Calculated properties

1. PtTe (#166), (0001) biaxial strain, ε = -1.6%: OFR2 electronic density of states near the Fermi level (within about 0.2 eV) 0.464 states/eV per atom, ⟨v_F⟩ 7.859 10⁵ m/s
2. NiSn (P63/mmc), +1.5% uniaxial strain along [0001]: LDA (VWN) electronic density of states near the Fermi level (within about 0.2 eV) 0.540 states/eV per atom, ⟨v_F⟩ 6.807 10⁵ m/s
3. Pd2ScMg2 (#12): DFT (LDA) electronic density of states near the Fermi level (within about 0.2 eV) 0.523 states/eV per atom
4. CaMg3La2 (P4/mmm), on the lattice of SrMg3La2: sX-LDA electronic density of states near the Fermi level (within about 0.2 eV) 0.878 states/eV per atom
5. C15 Laves phase V2Ta, ε_[110] = -1%, uniaxial: DFT (LDA) electronic density of states near the Fermi level (within about 0.2 eV) 1.517 states/eV per atom
6. CuPb2O2F2 (#139): DFT-r2SCAN electronic density of states near the Fermi level (within about 0.2 eV) 0.122 states/eV per atom
7. Sr2NiCuSb2 (P-6m2), -1.2% biaxial strain in the (0001) plane: DFT-r2SCAN electronic density of states near the Fermi level (within about 0.2 eV) 0.466 states/eV per atom, elastic strain energy 3.546 meV atom⁻¹, average in-plane stress (σ_xx + σ_yy)/2 (tensile > 0) -1.982 GPa
8. CuPtPd2 (#123), keeping the Pd2PtAu lattice: N12 electronic density of states near the Fermi level (within about 0.2 eV) 1.552 states/eV per atom, ⟨v_F⟩ 2.362 10⁵ m/s
9. TaO (#166): TPSS electronic density of states near the Fermi level (within about 0.2 eV) 0.431 states/eV per atom, ⟨v_F⟩ 7.745 10⁵ m/s
10. A15 V3Si (Pm-3n), -0.8% uniaxial strain along [111]: DFT-r2SCAN electronic density of states near the Fermi level (within about 0.2 eV) 1.438 states/eV per atom, elastic strain energy 0.278 meV atom⁻¹, axial stress under uniaxial loading (tensile positive) -1.197 GPa
11. Al4NbTi (#38): DFT-r2SCAN electronic density of states near the Fermi level (within about 0.2 eV) 0.386 states/eV per atom, isotropically averaged Drude plasma energy 4.179 eV, orientationally averaged ρλ figure of merit 16.06 10⁻¹⁶ Ω m²
12. AlBAsSb (#25), ε_[001] = +1.5%, uniaxial: DFT (LDA) electronic density of states near the Fermi level (within about 0.2 eV) 0.055 states/eV per atom
13. Co2YMg2 (#139): DFT-PBEsol electronic density of states near the Fermi level (within about 0.2 eV) 1.072 states/eV per atom, spin polarization P close to the Fermi level -48.59 %, VRH shear modulus G 28.40 GPa, VRH Young's modulus 75.72 GPa, elastic tensor component C11 109.3 GPa, elastic tensor component C12 57.03 GPa
14. Hf4C3N (Cmmm): TM electronic density of states near the Fermi level (within about 0.2 eV) 0.161 states/eV per atom
15. η-Sn4Au (#68): DFT-PBEsol electronic density of states near the Fermi level (within about 0.2 eV) 0.443 states/eV per atom
16. RhIr (#123): r2SCAN+SOC electronic density of states near the Fermi level (within about 0.2 eV) 1.074 states/eV per atom
17. Cu4Ni (#87): DFT (LDA) electronic density of states near the Fermi level (within about 0.2 eV) 0.401 states/eV per atom
18. Ni3LaSi (#99), keeping the LaPd3Si lattice: DFT-r2SCAN electronic density of states near the Fermi level (within about 0.2 eV) 0.867 states/eV per atom, isotropically averaged Drude plasma energy 3.322 eV, ħω_p,ab 3.117 eV, c-axis Drude plasma frequency 3.699 eV, orientationally averaged ρλ figure of merit 15.04 10⁻¹⁶ Ω m², basal-plane ρλ 15.56 10⁻¹⁶ Ω m²
19. Ga3Sr (#166): BEEF-vdW electronic density of states near the Fermi level (within about 0.2 eV) 0.362 states/eV per atom, ⟨v_F⟩ 7.475 10⁵ m/s
20. α-Ta2C: LDA (VWN) electronic density of states near the Fermi level (within about 0.2 eV) 0.249 states/eV per atom
21. Al4IrYSi2 (#123): HISS+SOC electronic density of states near the Fermi level (within about 0.2 eV) 0.167 states/eV per atom
22. β-Sn, ε_[100] = +1%, uniaxial: optB88-vdW electronic density of states near the Fermi level (within about 0.2 eV) 0.546 states/eV per atom, ⟨v_F⟩ 11.53 10⁵ m/s, elastic strain energy 0.418 meV atom⁻¹, axial stress under uniaxial loading (tensile positive) 0.366 GPa
23. ScAlSi (I4/mmm), on the lattice of ScAlGe: r2SCAN+rVV10 electronic density of states near the Fermi level (within about 0.2 eV) 0.406 states/eV per atom
24. ZrSc4Ag (#123): HSE12s electronic density of states near the Fermi level (within about 0.2 eV) 0.960 states/eV per atom
25. Ni2Al3 (#65): DFT-PBEsol electronic density of states near the Fermi level (within about 0.2 eV) 0.388 states/eV per atom
26. ordered Hf0.5Ti1.5Zn (#164): DFT-PBEsol electronic density of states near the Fermi level (within about 0.2 eV) 1.486 states/eV per atom, spin polarization P close to the Fermi level -10.43 %, VRH shear modulus G 47.61 GPa, VRH Young's modulus 125.8 GPa, elastic tensor component C11 184.1 GPa, elastic tensor component C12 113.3 GPa
27. ordered In0.25Ga0.75As0.25Sb0.75 (#160), (0001) biaxial strain, ε = -1.5%: DFT (LDA) electronic density of states near the Fermi level (within about 0.2 eV) 0.078 states/eV per atom, elastic strain energy 4.820 meV atom⁻¹, average in-plane stress (σ_xx + σ_yy)/2 (tensile > 0) -1.857 GPa
28. Pt3Nb (#139): AM05 electronic density of states near the Fermi level (within about 0.2 eV) 0.514 states/eV per atom, ⟨v_F⟩ 4.631 10⁵ m/s
29. PtHfGe2 (#129): DFT (LDA) electronic density of states near the Fermi level (within about 0.2 eV) 0.476 states/eV per atom
30. D022 NbPd3 (I4/mmm), +3.6% shear strain between [110] and [001]: optB86b-vdW electronic density of states near the Fermi level (within about 0.2 eV) 0.486 states/eV per atom, ⟨v_F⟩ 4.487 10⁵ m/s, elastic strain energy 7.167 meV atom⁻¹, stress in shear 4.192 GPa
31. HgBa2Ge (#225): SCAN electronic density of states near the Fermi level (within about 0.2 eV) 0.087 states/eV per atom
32. RhTi5 (#123): DFT-r2SCAN electronic density of states near the Fermi level (within about 0.2 eV) 1.146 states/eV per atom, isotropically averaged Drude plasma energy 4.222 eV, ħω_p,ab 4.869 eV, c-axis Drude plasma frequency 2.464 eV, orientationally averaged ρλ figure of merit 8.863 10⁻¹⁶ Ω m², basal-plane ρλ 6.696 10⁻¹⁶ Ω m²